Q: What does r2SCAN give for Ga1 Ir2 (C2/m, monoclinic)?
A: The unscreened intraband plasma energy is 4.93 eV, the lowest of the three principal unscreened plasma energies is 3.80 eV, the LSPR quality factor −ε′/ε″ (λ = 633 nm) is 0.04, the absorptance averaged over the solar spectrum in the opaque limit is 38 %, the T_vis of a 10 nm film is 17 % and the hyperbolic window width is 0.00 eV.

Q: What does r2SCAN shifted to the HSE06 gap give for Mg4 Na1 O12 V3 (I-42d, tetragonal)?
A: The refractive index at 589 nm (E ⊥ c) is 2.02 and the index of refraction for c-polarized light (589 nm) is 1.95.